Simulation summary

PbCdTe2 (R3m)
functional: PBE+D3(BJ)
theoretical energy band gap: 0.4 eV

ordered Sb2Se2.5S0.5, two-dimensional structure
functional: PBE
mean NN distance: 2.834 Å
out-of-plane distance between the outermost atoms: 6.885 Å
cell length a: 4.038 Å
unit-cell parameter b: 6.996 Å
mean bond length at the Se site for 3-fold coordination: 2.844 Å
mean bond length at the S site for 3-fold coordination: 2.931 Å

K2HCl (R-3m)
functional: PET-OMAD-S (machine-learned potential)
cell volume per atom: 27 Å³/atom

BiSc2N3 (Immm), (010)-oriented surface, t_film = 7.2 Å
functional: HSE06
ionization potential: 3.7 eV

NbMo2WSe8 (Pmm2)
functional: r2SCAN+D3(BJ)
cell volume per atom: 21 Å³/atom

SnPtS2Se2 (P3m1)
functional: r2SCAN0
theoretical largest energy gap near the Fermi level: 1.800 eV
theoretical HOMO-LUMO energy gap ΔE_HL: 1.800 eV

B2 TiRu, (110)-oriented surface, t_film = 12.9 Å
functional: PBEsol
mean NN distance: 2.594 Å
distance between the top and bottom atomic planes of the slab: 10.81 Å
closest atom–atom distance: 2.509 Å

Cd4S3Te (R-3m)
functional: r2SCAN
remark: doubtful
DOS near E_F (about ±0.4 eV): 0.115 states/eV per atom

ordered GaP0.25As0.75 (Amm2), Si incorporated on the As sublattice (site 1 of 2), 1-in-12 doping, with -1.5% equibiaxial strain parallel to (001)
functional: PBEsol
cell length a: 3.905 Å
unit-cell parameter b: 7.806 Å
c-axis lattice parameter: 11.36 Å
⟨d⟩ from the doped site to its 4 NNs: 2.374 Å
relative change in mean atomic volume: 0.128 %

Fe2Co2PtNi7 (Pmm2), Cu incorporated on the Ni sublattice (site 4 of 7), doped with 14.3% copper
functional: PBEsol
cell length a: 3.527 Å
unit-cell parameter b: 3.558 Å
⟨d⟩ from the doped site to its 12 NNs: 2.520 Å
relative change in mean atomic volume: 0.715 %

Ti3MoW2Se12 (P-62m)
functional: PBE+D3(BJ)
remark: doubtful: the average over energy may be far from the value at the Fermi level itself, and can even change the other way
DOS near E_F (about ±0.4 eV): 0.313 states/eV per atom

VNbO4 (F222)
functional: PBEsol
DOS near E_F (about ±0.4 eV): 0.525 states/eV per atom
spin polarisation near the Fermi level: 86.91 %
largest local magnetic moment (spin contribution): 1.643 μ_B